Computed values

According to HSE06 hybrid DFT, barium hexafluoronickelate(IV) (space group R3̄m, #166) has a theoretical Eg of 4.03 eV.
At the HSE06+D3 level, kesterite Cu₂ZnSiTe₄ shows a theoretical Eg of 1.46 eV. In the lab, Cu2ZnSiTe4 (stannite, I-42m) shows a band gap of 1.47 eV (300 K, direct).